DFT results

In2Cu5Lu3O10 (space group C2/m); r2SCAN; average volume per atom 14.3 Å3/atom
SnClF2 (space group Cm); HSE06; calculated minimum direct band gap 4.42 eV
TiO7N2 (space group Fdd2), (010) slab; r2SCAN+U+rVV10; surface energy per unit area 0.27 J m-2
Hf2TiO6 (space group Pbcn); r2SCAN; net magnetic moment μ 0.00 μ_B/atom
Ni6Ge2B (space group P-62m); r2SCAN; D_calc 8.82 g/cc; decomposition energy (negative if stable) -5 meV per atom; E_coh per atom 4.91 eV atom⁻¹; electronic DOS g(EF) 0.48 per eV per atom
SnInCuSe4 (space group I-4); r2SCAN+rVV10; net magnetic moment μ 0.00 μ_B/atom
Cu7BiK40O16Se8 (space group Fmm2); HSEsol; E_f -1.14 eV atom⁻¹
MgRhSb (space group Pnma); r2SCAN+rVV10; D_calc 7.38 g/cc; decomposition energy (negative if stable) 100 meV per atom; E_coh per atom 3.97 eV atom⁻¹; electronic DOS g(EF) 0.35 per eV per atom
Ir2Ga (space group P2/m), (001) surface; r2SCAN; E_vac − EF 5.04 eV
IrRuSiP (space group P21/c), (011) slab; r2SCAN; E_vac − EF 5.18 eV
Cu3Mg8SbO12 (space group P-31m); HSEsol; net magnetic moment μ 0.00 μ_B/atom
zinc blende GaP; r2SCAN+rVV10; calculated bandgap 1.78 eV [experimental value: band gap 2.27 eV (zincblende, 300 K, indirect)]
AlZn2Cd2LiS6 (space group P21); HSE06; calculated bandgap 3.38 eV
GeAsSe (space group Pnna), (001) slab; r2SCAN+rVV10; ionization potential (IP) 5.91 eV
GeAs (space group C2/m), (20-1) slab; r2SCAN; ionization potential (IP) 5.24 eV
Mo2Al3Bi3Se13 (space group P312); HSE06+D3; calculated minimum direct band gap 1.32 eV; calculated band gap with SOC 1.05 eV; D_calc 6.28 g/cc; decomposition energy (negative if stable) 100 meV per atom